DFT results

Formula & Case & Theory & Remark & Relative contribution of the named vibration to the band [%] \\
\hline
bare rhodium (111) substrate & band of the rock of CH2 bonded to C and Rh (one mode per cell) at the reacting site after the step ZnEt2 → ZnEt* + Et*, cell covering 1.0 square nanometres & r²SCAN+rVV10 & the product may have lower forms & 62 \\
hydroxylated α-Al2O3(0001) with a bridging OH density of 15.3 nm⁻² & band of the bend of CH bonded to two C (mixed with the bend of CH bonded to two C and Hf; the 7th highest in wavenumber of 7 such; one mode per cell) at the reacting site after the step O-H* + Hf(MeCp)2Me(OMe) → O-Hf(MeCp)2(OMe)* + CH4, cell covering 1.4 square nanometres & r²SCAN+rVV10 & the product may have lower forms & 24 \\
bare tungsten (110) substrate & band of the skeletal bend at C bonded to three C and Ru (mixed with the rock of CH3 bonded to C; the highest in wavenumber of 3 such; one mode per cell) at the reacting site after the step Ru(dmbd)(CO)3 → Ru(dmbd)(CO)2* + CO* (dmbd = 2,3-dimethylbutadiene), cell covering 1.1 square nanometres & r²SCAN+rVV10 & the product may have lower forms & 48 \\
Si(100)-(2×1)-H phase with all dimers doubly occupied as H–Si–Si–H & band of the twist of CH2 bonded to C and N (mixed with the rock of CH3 bonded to C; wag of CH2 bonded to C and N; 6 modes per cell) at the reacting site after the step Si-H* + Hf(NEt2)4 → Si-Hf(NEt2)3* + HNEt2, cell covering 1.2 square nanometres & r²SCAN+rVV10 & the product may have lower forms & 63 \\
bare Al(111) & band of the Al-Mo stretch of Mo bonded to four Al, two Cl and O (mixed with the motion of the slab's own bonds; one mode per cell) at the reacting site after the step MoO2Cl2 → MoOCl2* + O*, 1.1 nm² cell & r²SCAN+rVV10 & the product may have lower forms; less sure, as it couples to atoms that were held & 46 \\
OH-covered monoclinic HfO2(-111) (2.3 terminal OH nm⁻², 2.3 bridging OH nm⁻²) & band of the torsion of OH bonded to Hf (mixed with the Hf-O stretch of OH bonded to Hf; one mode per cell) at the reacting site before the step O-H* + GaEt3 → O-GaEt2* + C2H6, cell covering 1.3 square nanometres & r²SCAN+rVV10 & - & 62 \\
Si0.5Ge0.5(100) with OH bonded to each dimer's Si and H bonded to its Ge, alternating from side to side along the dimer row & band of the rock of CH3 bonded to Si (the highest in wavenumber of 3 such; 3 modes per cell) at the reacting site after the step O-H* + SiMe3(NMe2) → O-SiMe3* + HNMe2, cell covering 1.2 square nanometres & r²SCAN+rVV10 & one random arrangement of the alloy; the product may have lower forms & 72 \\
ruthenium(0001) carrying a quarter monolayer of oxygen in hcp hollows, (2×2) & band of the umbrella of CH3 bonded to C (one mode per cell) at the reacting site after the step Pt(MeCp)Me3 → Pt(MeCp)Me2* + Me*, cell covering 1.0 square nanometres & r²SCAN+rVV10 & the product may have lower forms & 79 \\
β-Si3N4(0001) with 6.0 NH2 and 6.0 NH per nm² & band of the bend of CH bonded to two C and Ru (mixed with the C-C stretch of CH2 bonded to two C; the 7th highest in wavenumber of 7 such; 3 modes per cell) at the reacting site after the step Ru(chd)(CO)3 → Ru(chd)(CO)2* + CO (chd = 1,3-cyclohexadiene), 1.5 nm² cell & r²SCAN+rVV10 & the product may have lower forms & 55 \\
a-InGaZnO4 (6.9 OH/nm²) & band of the bend of OH bonded to Ga and In (mixed with the bend of OH bonded to two Zn; the 3rd highest in wavenumber of 4 such; one mode per cell) at the reacting site before the step O-H* + MoO2Cl2 → O-MoO2Cl* + HCl, cell covering 1.2 square nanometres & r²SCAN+rVV10 & one small patch, and a learned potential made the glass & 79 \\
α-cristobalite SiO2(101) with a single-silanol density of 4.9 nm⁻² & band of the bend of NH bonded to Hf and N (the lower in wavenumber of 2 such; one mode per cell) at the reacting site after the step O-HfCl3* + Me2NNH2 → O-HfCl2(NHNMe2)* + HCl (earlier: HfCl4 binds at O-H and loses Cl as HCl), cell covering 1.6 square nanometres & r²SCAN+rVV10 & the product may have lower forms; less sure, as it couples to atoms that were held & 78 \\
hydroxylated (0001) face of La2O3 in the hexagonal phase with an areal density of 10.0 OH per nm² & band of the bend of OH bonded to three La (mixed with the bend of OH bonded to Hf and two La; the 3rd highest in wavenumber of 4 such; 6 modes per cell) at the reacting site before the step O-H* + O-HfCl3* → (O)2HfCl2* + HCl (earlier: HfCl4 binds at O-H and loses Cl as HCl), cell covering 1.2 square nanometres & r²SCAN+rVV10 & one of several forms of this termination & 72 \\
bare molybdenum (110) substrate & band of the skeletal bend at B bonded to two F and Mo (the lower in wavenumber of 2 such; one mode per cell) at the reacting site before the step F* + BF2* → BF3 (earlier: BF3 dissociates at its bond to F), cell covering 1.1 square nanometres & r²SCAN+rVV10 & - & 75 \\
Ir(111), with a quarter layer of O in fcc hollows (2×2) & band of the bend of CH bonded to two C, Ir and Pt (mixed with the bend of CH bonded to two C and Pt; C-C stretch of CH bonded to two C and Pt; the 2nd highest in wavenumber of 4 such; one mode per cell) at the reacting site after the step Pt(MeCp)Me3 → C9H15Pt* + H* (Pt(MeCp)Me3 dissociates at a C-H bond of the ring's methyl), 1.0 nm² cell & r²SCAN+rVV10 & the product may have lower forms & 39 \\